Task: estimate the HISS result for C on Si's site next to interstitial F in diamond cubic Si (space group Fd-3m) (net spin 0 μB at charge +1 and 1 μB at charge 0) (remark: one charge is never the lowest (negative U); such barriers missed their lab check, and real ones can be far lower).
Answer: Eb,p (classical, CC diagram, q = 0 before capture) 1.11 eV